* ordered InP0.5As0.25Sb0.25 (space group No. 38): PET-OMat-S (machine-learned potential) elastic Debye temperature 241.5 K
* SiC (space group P3m1): GFN1-xTB (tight binding) elastic Debye temperature 995.7 K; vs measured: SiC (phase not stated): Debye temperature = 1150 K (300 K)
* TaVC2 (space group No. 123): GGA-PBE elastic Debye temperature 689.4 K
* Ga5AlPAs5 (space group Pm): GFN1-xTB (tight binding) elastic Debye temperature 290.0 K
* PbSb2O6 (space group R3): GGA-PBE elastic Debye temperature 238.3 K
* SnGeC6 (space group P-42m): GFN1-xTB (tight binding) elastic Debye temperature 822.1 K
* L12 CoPd3: GGA-PBEsol elastic Debye temperature 365.9 K
* bct In: PBE+D3 elastic Debye temperature 90.99 K; vs measured: Debye temperature = 108 K (tetragonal, 0 K, calorimetric)
* SiSe2 (space group No. 122), in the unit cell of GeSe2: GGA-PBE elastic Debye temperature 200.6 K
* In3P2As (space group Imm2): GFN1-xTB (tight binding) elastic Debye temperature 232.5 K
* Ba3Sc2O6 (space group No. 139): GGA-PBEsol elastic Debye temperature 386.0 K
* Ag2Te (space group Cmce): PET-OMAD-S (machine-learned potential) elastic Debye temperature 119.1 K; vs measured: Ag2Te (α, monoclinic, P21/c): Debye temperature = 150 K (80 K)
* Ge2OF5 (space group No. 12): GGA-PBE elastic Debye temperature 377.0 K
* MoB2 (space group No. 194): r²SCAN elastic Debye temperature 906.4 K; vs measured: MoB2 (phase not stated): Debye temperature = 534 K (calorimetric, low-temperature heat capacity)
* Y2Hf2O7 (space group C2/m): GGA-PBEsol elastic Debye temperature 296.3 K
* CsCl-type FeRh: optB88-vdW elastic Debye temperature 383.6 K
* NiAs-type AlP (space group No. 194): PET-OMAD-S (machine-learned potential) elastic Debye temperature 478.8 K; vs measured: AlP (F-43m): Debye temperature = 687 K (300 K)
* Ba2ZrSnO6 (space group No. 123): GGA-PBE elastic Debye temperature 499.4 K
* AlIn3PSb3 (space group R3m): LDA elastic Debye temperature 237.8 K
* RhIr3O8 (space group No. 65): vdW-DF elastic Debye temperature 465.4 K
* YScGaN3 (space group No. 156): GGA-PBEsol elastic Debye temperature 547.7 K
* CoFePt6 (space group No. 139): MACE-MPA-0 (machine-learned potential) elastic Debye temperature 314.2 K
* C-type Lu2Si2O7: GGA-PBEsol elastic Debye temperature 466.3 K
* Ni: GGA-PBEsol elastic Debye temperature 523.2 K; vs measured: Debye temperature = 456 K (calorimetric, low-temperature limit)